Calculated properties

| formula | space group | method | result | experimental value |
|---|---|---|---|---|
| Ni2(BO3)(NO3) | R32 | r2SCAN+U | mass density 4.16 g/cc; decomposition energy ΔEd (compound minus competing phases) 27 meV atom⁻¹ | - |
| Cs4Co2Al2O9 | P-3, trigonal | r2SCAN+U | mass density 4.04 g/cc; decomposition energy ΔEd (compound minus competing phases) 83 meV atom⁻¹ | - |
| NaCu4S4 | P-3m1, trigonal | r2SCAN | mass density 4.33 g/cc; decomposition energy ΔEd (compound minus competing phases) 65 meV atom⁻¹; cohesive energy Ec 3.58 eV atom⁻¹; total density of states (TDOS) at EF 0.29 per eV per atom | - |
| Ca2NiGe | Cmcm, orthorhombic | r2SCAN | mass density 4.09 g/cc; decomposition energy ΔEd (compound minus competing phases) 94 meV atom⁻¹; cohesive energy Ec 3.63 eV atom⁻¹; total density of states (TDOS) at EF 0.29 per eV per atom | - |
| La2Ni2Cl | P-6m2, hexagonal | r2SCAN+rVV10 | mass density 6.21 g/cc; decomposition energy ΔEd (compound minus competing phases) -9 meV atom⁻¹; cohesive energy Ec 4.92 eV atom⁻¹; total density of states (TDOS) at EF 0.87 per eV per atom | - |
| Ni2MnIn | I4/mmm, tetragonal | r2SCAN | mass density 8.70 g/cc; decomposition energy ΔEd (compound minus competing phases) 44 meV atom⁻¹; cohesive energy Ec 3.95 eV atom⁻¹; total density of states (TDOS) at EF 0.41 per eV per atom | - |
| Na5Te3 | I4/m | r2SCAN | mass density 3.65 g/cc; decomposition energy ΔEd (compound minus competing phases) 37 meV atom⁻¹; cohesive energy Ec 2.55 eV atom⁻¹; total density of states (TDOS) at EF 0.17 per eV per atom | - |
| pseudobrookite CoTi2O5 | - | PBE | mass density 4.20 g/cc; decomposition energy ΔEd (compound minus competing phases) 57 meV atom⁻¹; cohesive energy Ec 6.36 eV atom⁻¹ | - |
| TiTa2Be2 | P4/mbm, tetragonal | r2SCAN | mass density 10.18 g/cc; decomposition energy ΔEd (compound minus competing phases) 54 meV atom⁻¹; cohesive energy Ec 5.77 eV atom⁻¹; total density of states (TDOS) at EF 0.62 per eV per atom | - |
| CaVO3 | P-1, triclinic | r2SCAN+U | mass density 4.28 g/cc; decomposition energy ΔEd (compound minus competing phases) 11 meV atom⁻¹ | CaVO3 (perovskite type, Pnma): density 4.291 g/cm³ (X-ray cell volume) |
| MnSnF4 | I41md, tetragonal | r2SCAN+U+rVV10 | mass density 4.42 g/cc | - |
| Li3CoCr3O8 | R-3m, rhombohedral | r2SCAN+U | mass density 4.39 g/cc; decomposition energy ΔEd (compound minus competing phases) 52 meV atom⁻¹ | - |
| FeBeSi | P4/nmm | r2SCAN | mass density 5.20 g/cc; cohesive energy Ec 4.49 eV atom⁻¹ | FeBeSi (Γ): density 5.13 g/cm³ |
| MnSO4 | C2221, orthorhombic | r2SCAN+U | mass density 3.21 g/cc; decomposition energy ΔEd (compound minus competing phases) 60 meV atom⁻¹ | MnSO4 (α, Cmcm): density 3.46 g/cm³ (X-ray density, from lattice constants) |
| KW2O6 | P4/mmm, tetragonal | PBEsol | mass density 7.28 g/cc; total density of states (TDOS) at EF 0.15 per eV per atom | - |
| CoMnO3 | R-3 | r2SCAN+rVV10 | mass density 5.73 g/cc; decomposition energy ΔEd (compound minus competing phases) -10 meV atom⁻¹; cohesive energy Ec 5.19 eV atom⁻¹ | - |